Simulation summary

## wurtzite AlN (space group P63mc), K on Al's site
DD-RSH-CAM results
remark: this charge state isn't settled
nearest-neighbour distance d_NN of K (neighbour: N), charge -2: 2.35 Å
off-center distance of the K dopant, charge state -2: 0.13 Å

## hexagonal boron nitride, potassium atom occupying a boron lattice site
r2SCAN+rVV10 results
nearest-neighbour distance d_NN of K (neighbour: N), charge -1: 2.54 Å
off-center distance of the K dopant, charge state -1: 1.20 Å
nearest-neighbour distance d_NN of K (neighbour: N), charge -2: 2.42 Å
off-center distance of the K dopant, charge state -2: 1.16 Å